Task: estimate the HSE06 result for orthorhombic C1 N1 Zr4 (space group Cmmm).
Answer: formation energy per atom -1.03 eV/atom

Q: What does LDA give for tetragonal Mg2 S1 Se1 (space group P-4m2)?
A: The E − E(R-3m) is 64.76 meV atom⁻¹.

Q: What does HSE06 give for MgYZn2Al (space group I-4m2)?
A: The calculated electronic band gap is 0.00 eV.

Task: estimate the CHGNet 0.3.0 (machine-learned potential) result for tetragonal Cu1 N1 V1 (space group P4/nmm) (pressurized to 12 GPa).
Answer: V/N 9.8 A^3/atom

Q: What does LDA give for orthorhombic Cl3 Cs2 Tl1 (space group Immm) (under biaxial strain of +1.5% in the (001) plane) (remark: without LO-TO splitting)?
A: The highest Γ-point phonon frequency is 146 cm⁻¹.

Task: estimate the LDA result for SrHg3Ga (space group I4mm) (on the lattice of SrZn3Ga).
Answer: mean density of states in a window of roughly ±0.2 eV centred on EF 0.338 states/eV per atom

Q: What does LDA give for D03 Cu3Al (remark: without LO-TO splitting)?
A: The highest Γ-point phonon frequency is 300 cm⁻¹.

Task: estimate the LDA result for tetragonal SrHfO3 (space group I4/mcm).
Answer: direction-averaged optical dielectric constant 4.457, mean long-wavelength refractive index 2.111 and signed birefringence (nε − nω) 0.032

Q: What does LDA give for CsAgS (space group P63/mmc)?
A: The calculated lowest direct band-gap energy E_dir is 0.473 eV.

Task: estimate the PBEsol result for monoclinic Ac1 La1 S4 Tl2 (space group P2/m) (remark: doubtful).
Answer: electron effective mass 1.42 mₑ

When TiO2 (anatase, I41/amd) is measured, the smallest direct gap is 3.5 eV.
Q: What does DD-r²SCANH give for baddeleyite-type TiO2?
A: The calculated lowest direct band-gap energy E_dir is 4.047 eV.

Task: estimate the PBEsol0 result for In2GaAlSb3As (space group P1) (+2% biaxial strain in the (001) plane).
Answer: calculated electronic band gap 1.33 eV

Task: estimate the PBEsol result for tetragonal Ba1 Ga1 Si2 Zn1 (space group I-4m2).
Answer: lowest q = 0 optical phonon frequency ν_opt (minus sign if imaginary) 106.6 cm⁻¹, ab-plane electron-phonon resistivity at 300 K 12.37 micro-ohm cm, phonon resistivity ρph parallel to c at T = 300 K 51.90 micro-ohm cm, electron-phonon coupling parameter 0.280 and electron MFP at 300 K 13.86 nm

Task: estimate the HSE06 result for tetragonal Co4 Ni1 Pd3 Si4 (space group I-42m) (at the lattice parameters of Pt4NiPd3Si4).
Answer: net spin moment 0.49 μB per atom

Q: What does SCAN give for tetragonal Na5 P1 S1 (space group P4/mmm)?
A: The calculated lowest direct band-gap energy E_dir is 1.385 eV.

Task: estimate the SCAN0 result for trigonal Al2 As3 Ga1 (space group P3m1) (at the lattice parameters of InAl2As3).
Answer: calculated electronic band gap 2.20 eV